Compound & Case & Method & Remark & Result \\
\hline
a-SiO$_{2}$ slab with 4.1 surface OH per nm² & tetraisopropoxohafnium adsorbed on a full inhibitor layer of acetic acid (bound by AcOH + OH* → C2H3O2* + H2O; 3.4 per nm²), slab cell with a surface area of 1.45 nm² & transition-state theory on r2SCAN+rVV10 & not checked against measurements; one patch of a glass that a learned potential made; the slab has a lower form; with estimated vibrations & activation energy of non-dissociative desorption at 250 °C (Arrhenius) 1.58 eV; log10(ν$_{des}$ / s⁻¹) for desorption of the intact molecule at 250 °C 23.1; log10(k$_{des}$/s⁻¹) for molecular desorption at 150 °C 4.3; log10(k$_{des}$/s⁻¹) for molecular desorption at 250 °C 7.9; log10(k$_{des}$/s⁻¹) for molecular desorption at 350 °C 10.3 \\
pristine (100) surface of TiN & aniline adsorbed, slab cell with a surface area of 1.16 nm² & transition-state theory on rev-vdW-DF2//r2SCAN+rVV10 & not checked against measurements & activation energy of non-dissociative desorption at 250 °C (Arrhenius) 1.06 eV; log10(k$_{des}$/s⁻¹) for molecular desorption at 150 °C 5.0; log10(k$_{des}$/s⁻¹) for molecular desorption at 250 °C 7.5; log10(k$_{des}$/s⁻¹) for molecular desorption at 350 °C 9.1; log10(k$_{des}$/s⁻¹) for molecular desorption at 450 °C 10.2 \\
amorphous Si3N4 with 4.3 NH2 and 4.3 NH per nm² & MoCl5 adsorbed on a full inhibitor layer of pivalic acid (bound by tBuCOOH + NH2* → C5H9O2* + NH3; 3.4 per nm²), less one molecule per cell,, 1.16 nm² cell & transition-state theory on HSE06-D3(BJ)//r2SCAN+rVV10 & not checked against measurements; one patch of a glass that a learned potential made; the slab has a lower form; with estimated vibrations & activation energy of non-dissociative desorption at 400 °C (Arrhenius) 1.15 eV; log10(k$_{des}$/s⁻¹) for molecular desorption at 250 °C 8.0; log10(k$_{des}$/s⁻¹) for molecular desorption at 400 °C 10.5; log10(k$_{des}$/s⁻¹) for molecular desorption at 550 °C 12.0 \\
a-HfO$_{2}$ slab with 6.7 surface OH per nm² & HfCl4 adsorbed on a full inhibitor layer of trimethoxy(phenyl)silane (bound by SiPh(OMe)3 + H* → SiC8H11O2* + CH4O; 2.5 per nm²), less one molecule per cell,, slab cell with a surface area of 1.19 nm² & transition-state theory on HSE06-D3(BJ)//r2SCAN+rVV10 & not checked against measurements; one patch of a glass that a learned potential made; the reference layer relaxed to a lower form; with estimated vibrations & activation energy of non-dissociative desorption at 250 °C (Arrhenius) 2.62 eV; log10(k$_{des}$/s⁻¹) for molecular desorption at 150 °C -12.9; log10(k$_{des}$/s⁻¹) for molecular desorption at 250 °C -7.0; log10(k$_{des}$/s⁻¹) for molecular desorption at 350 °C -2.9 \\